DFT results

Sr5Br8Cl2 in P4/n was studied in DFT-HSE06, where its calculated electronic band gap equals 5.79 eV.

Eu2AlTiO6 in P21/c was studied in DFT-HSE06, where its calculated electronic band gap equals 0.13 eV.

Within DFT-HSE06, Li3Nd2PmSe6 in C2/m (remark: 4f levels left out) is found to have a calculated electronic band gap of 2.13 eV.

Within r2SCAN+rVV10, Mg2In2Bi3 in P-1 is found to have a calculated electronic band gap of 0.00 eV.

BaPdF4 in Fddd was studied in DFT-HSE06, where its calculated electronic band gap equals 3.50 eV.

Within DFT-r2SCAN, La2Mg3Rh2 in C2/m is found to have a calculated electronic band gap of 0.00 eV.

Within r2SCAN+rVV10, Fr2NbI2Br4 in I4/mmm is found to have a calculated electronic band gap of 0.09 eV.

PbHg2CdF8 in I-4m2 was studied in DFT-HSE06, where its calculated electronic band gap equals 3.39 eV.

Within DFT-r2SCAN, Ag3PdBr2Cl6 in C2/m is found to have a calculated electronic band gap of 0.00 eV.

Lu2TiO5 in C2/c was studied in DFT-HSE06, where its calculated electronic band gap equals 4.67 eV.

Within DFT-HSE06, WMoF6 in R-3 is found to have a calculated electronic band gap of 3.20 eV.

InGeSe3 in P-31m was studied in DFT-HSE06, where its calculated electronic band gap equals 1.40 eV.